{"compound": "CdZn2Te3", "space_group": "Cc", "method": "r2SCAN meta-GGA", "mass density [g/cm³]": 5.66, "energy relative to the most stable decomposition products [meV per atom]": 6, "atomization energy per atom [eV atom⁻¹]": 2.37}